{"formula": "gaseous PO(OMe)2⁻", "case": "singlet, anion of: dimethoxooxophosphorus", "xc": "ωB97X-D3(BJ)", "shortest center-to-ligand P-O distance [Å]": 1.516, "longest P(center)–O(ligand) distance [Å]": 1.719, "smallest angle between two P–O bonds at the same P atom [degrees]": 98, "largest oxygen–phosphorus–oxygen bond angle [degrees]": 106}